Computed values

Crystal  Symmetry  Functional  Result
CoO$_{6}$Pb$_{2}$Po  P$\bar{1}$, triclinic  r2SCAN+U  formation enthalpy -1.10 eV per atom
α-MgCl2  R-3m  r2SCAN+rVV10  pressure derivative of the band gap 11.5 meV/GPa; calculated band-gap deformation potential dE_g/d ln V -0.23 eV; calculated dE_g^dir/d ln V -0.23 eV; modulus of hydrostatic compression 19.9 GPa
B$_{6}$NbTa$_{2}$Ti$_{2}$  Cmmm, orthorhombic  DFT (r2SCAN)  shear modulus μ 229 GPa; Young's modulus (Y) 537 GPa; Poisson's coefficient ν 0.17; ρ$_{calc}$ 8.95 g/cc; modulus of hydrostatic compression 271 GPa; universal elastic anisotropy (A$_{U}$) 0.10
Ru$_{4}$Si$_{12}$Y$_{3}$  Cmce, orthorhombic  DFT (r2SCAN)  density of states at the Fermi level 0.20 per eV per atom
C$_{4}$H$_{11}$AuBIN$_{2}$  P$\bar{1}$, triclinic  r2SCAN+rVV10  energy above the convex hull 248 meV atom⁻¹; cohesion energy 4.04 eV per atom; ρ$_{calc}$ 3.08 g/cc; DFT+SOC formation energy -0.153 eV per atom
Rb4U3PuO12  C2/m  r2SCAN+U  average volume per atom 16.4 Å³/atom
CrMo$_{2}$V  P4/mmm, tetragonal  DFT (r2SCAN)  interband contribution to ε$_{2}$ at 0.5 eV 52; interband contribution to ε$_{2}$ at 0.75 eV 37; interband contribution to ε$_{2}$ at 1 eV 44; interband contribution to ε$_{2}$ at 1.25 eV 41; interband contribution to ε$_{2}$ at 1.5 eV 34; interband contribution to ε$_{2}$ at 2 eV 36
C$_{12}$H$_{14}$CuN$_{4}$O$_{5}$  C2, monoclinic  r2SCAN+rVV10  shear modulus μ 9.1 GPa; Young's modulus (Y) 24.8 GPa; Poisson's coefficient ν 0.36; ρ$_{calc}$ 1.81 g/cc; modulus of hydrostatic compression 27.8 GPa; universal elastic anisotropy (A$_{U}$) 2.5